We ran rev-vdW-DF2 on the reaction CH3C(O)CHCHCHCH* → CH3C(O)CHCHCHC* + H* on Ru(0001) and found that its C-H bond length in the transition state (breaking bond) is 1.58 Å, its ν‡ (magnitude of the imaginary frequency, fixed slab) is 799 cm⁻¹, its Q_ads^TS (Bader, net) is -1.04 e and its change in forward activation energy on including zero-point energy is -0.11 eV. When the surface reaction Mo(acac)2(ads) → Mo(CH3C(O)CC(CH3)O)(acac)(ads) + H(ads) on Mo(110) (acac: acetylacetonate) is calculated with rev-vdW-DF2, the C-H bond length in the transition state (breaking bond) is 1.55 Å, the ν‡ (magnitude of the imaginary frequency, fixed slab) is 1107 cm⁻¹, the Q_ads^TS (Bader, net) is -2.26 e and the change in forward activation energy on including zero-point energy is -0.14 eV.